First-principles data

Si2GeN4 [P21/m] (+3.6% shear strain between [100] and [010]) was studied in HSE06@PBE, where its calculated VBM–CBM gap equals 4.95 eV.
trigonal Na6S5O [P3, no. 143] (-1% uniaxial strain parallel to [1-100]) was studied in PBEsol, where its mean strain normal to the load axis equals 0.284 %.
TiMo [Cmmm] (at 8 GPa) was studied in PBE, where its a-axis lattice constant equals 3.127 Å, its b-axis length equals 4.606 Å, its cell parameter along the c axis equals 4.246 Å, its mass density equals 7.810 g/cm^3, its nearest-neighbor distance averaged over all atoms equals 2.636 Å and its smallest first-neighbour distance of titanium equals 2.636 Å.
Within PBEsol, a sheet of GeTe (-1% biaxial strain in its plane) is found to have a frequency of the lowest Γ-point optical mode (negative values denote imaginary frequencies) of 45.47 cm⁻¹.
orthorhombic CoPd [Cmmm, no. 65] was studied in EAM (force field), where its volume equals 13.2 Å3/atom.
Within PBEsol, tetragonal Ca2TiGeN4 [I-4, no. 82] (-1% uniaxial strain parallel to [100]) is found to have an energy difference ΔE with respect to the unstrained lattice of 0.292 meV atom⁻¹ and a uniaxial stress (tension positive) of -1.587 GPa.
orthorhombic HfZr2TiSi4 [Pmm2, no. 25] (under 8 GPa) was studied in PET-MAD-S 1.6 (machine-learned potential) (remark: doubtful: it relaxed to a cell whose proportions differ from the given one's by over 8%), where its volume equals 16.3 Å3/atom.
Within rSCAN, rhombohedral MgCdZn3S5 [R3m, no. 160] (remark: doubtful: it includes the strain energy of another functional's geometry) is found to have an E_f of -1.05 eV per atom.